r2SCAN meta-GGA gives Na2NpO2Cl4 (C2/m, No. 12) an electron effective mass m* of 6.90 m_e.
r2SCAN+rVV10 predicts that C6H5ClN2O2 (P-1) has an electron effective mass m* of 6.60 m_e.
r2SCAN+rVV10 predicts that ordered Cs0.2K0.8Br (Immm, No. 71) has an electron effective mass m* of 0.39 m_e.
r2SCAN meta-GGA predicts that NaNd2RuO6 (P21/c, No. 14) has an electron effective mass m* of 4.40 m_e.
r2SCAN+rVV10 predicts that MgS (Pm-3n) has an electron effective mass m* of 0.37 m_e.
r2SCAN+rVV10 predicts that WSe2 (P63mc, No. 186) has an electron effective mass m* of 0.56 m_e.
r2SCAN meta-GGA gives Mg7Al22O40 (Cm, No. 8) an electron effective mass m* of 0.60 m_e.
r2SCAN meta-GGA predicts that Am2(CO3)2(C2O4)·2H2O (Amm2, No. 38) has an electron effective mass m* of 9.10 m_e.